First-principles data

trinickel silicide (I4/mmm), cell parameters taken from Ni₃Ge by r2SCAN → near-Fermi-level density of states (DOS, window half-width ≈ 0.2 eV) 0.675 states/eV per atom, average Fermi velocity 3.514 10⁵ m/s, largest on-site spin moment 0.000 μ_B, direction-averaged Drude plasma frequency 5.164 eV, ab-plane unscreened plasma frequency 4.265 eV, c-axis Drude plasma frequency 6.604 eV
Nb₂CoSi₂ (niobium cobalt silicide) (Immm) by PBEsol → near-Fermi-level density of states (DOS, window half-width ≈ 0.2 eV) 0.627 states/eV per atom, G_H 137.1 GPa, Young's modulus (Voigt–Reuss–Hill average) 341.0 GPa, direction-averaged Drude plasma frequency 3.565 eV, product of resistivity and electron mean free path, averaged over directions 13.49 10⁻¹⁶ Ω m², polycrystalline Poisson's ratio ν (Hill average) 0.244
Cr-Mn-Al compound Cr₃MnAl₂ (P4mm), cell parameters taken from Cr₃MnGa₂ by HSE06 → near-Fermi-level density of states (DOS, window half-width ≈ 0.2 eV) 0.449 states/eV per atom
Ba3GaO (Pm-3m), on the lattice of Ca3GaO by WC → near-Fermi-level density of states (DOS, window half-width ≈ 0.2 eV) 0.754 states/eV per atom
NiAs-type cobalt monoantimonide (P6₃/mmc) by LDA → near-Fermi-level density of states (DOS, window half-width ≈ 0.2 eV) 0.601 states/eV per atom, average Fermi velocity 5.239 10⁵ m/s
Nb-Mo-Al compound NbMo₂Al (Ama2) by HSE06 → near-Fermi-level density of states (DOS, window half-width ≈ 0.2 eV) 0.493 states/eV per atom
Ti3Mo2Ni (P4/mmm), on the lattice of Ti3Mo2Al by HSE06 → near-Fermi-level density of states (DOS, window half-width ≈ 0.2 eV) 0.858 states/eV per atom
Pt-Ti-Cu-Al compound PtTiCuAl (P4₂/mmc) by r2SCAN → near-Fermi-level density of states (DOS, window half-width ≈ 0.2 eV) 0.424 states/eV per atom, spin polarization near the Fermi level 20.98 %, largest on-site spin moment 0.678 μ_B